| Crystal | Space group | System | Functional | Result |
|---|---|---|---|---|
| ordered Mg₀.₈Cd₀.₂Se | P3m1 | - | r2SCAN+rVV10 | elastic shear modulus 16 GPa; Young's modulus of elasticity 44 GPa |
| CaIrZn2 | Pnma | (101) surface | r2SCAN meta-GGA | molecular CH₄ adsorption energy (DFT, r2SCAN) -0.19 eV |
| Sc₂Ge₂O₇ | Fd3̄m | Naᵢ | r2SCAN, against HSE06's band edges | EC − ED 0.89 eV; ionisation energy of the defect's deepest level with respect to the closer band edge 0.89 eV |
| Ti4TaMo | C2/m | (21-1) surface | r2SCAN meta-GGA | γ_surf 2.2 J/m² |
| La₅Cu₄As₄O₄Cl₂ | I4/mmm | - | r2SCAN meta-GGA | crystallographic density Dx 6.49 g/cc; energy relative to competing phases 0 meV per atom; E_coh 5.34 eV per atom; density of states at the Fermi level 0.15 per eV per atom |
| BaAgPb₄ | Cmcm | - | r2SCAN+rVV10 | computed band-gap energy 0.0 eV |
| NbNi2 | Fd-3m | (100) surface | r2SCAN meta-GGA | γ_surf 2.6 J/m² |
| CeHf2N4 | Pnma | - | r2SCAN meta-GGA | crystallographic density Dx 10.27 g/cc; energy relative to competing phases 44 meV per atom; E_coh 6.91 eV per atom |
| BaZnO₂ | P3₁21 | - | r2SCAN meta-GGA | crystallographic density Dx 5.80 g/cc; energy relative to competing phases -11 meV per atom; E_coh 4.56 eV per atom |
| Co₂Al₃ | I4/mmm | - | r2SCAN meta-GGA | square root of the Fermi-surface average of v_F² 5.06 10⁵ m/s; a-axis plasma energy ħω_p 4.43 eV; ωp (E ∥ b) 4.43 eV; ωp,c 1.48 eV |
| BaPd₃Bi₂ | C2/m | (113̄) surface plane | r2SCAN meta-GGA | γ_surf 0.7 J/m² |
| HoTl | Pm-3m | (211) surface | r2SCAN meta-GGA | γ_surf 0.9 J/m² |